Calculated properties

near-interfacial V_O defect with one H atom added, a-HfO2 on a-Al2O3, 0.1 Å into the amorphous Al2O3 from interface 1; HSE06 hybrid DFT (remark: one site in one model; a lower structure may be missing; the passivant doesn't stay bonded at the defect; its depth differs with its charge; not checked against measurements); binding energy (positive if bound) relative to interstitial H 4.6 Å into the amorphous Al2O3 (Fermi level at the VBM of amorphous HfO2) 0.47 eV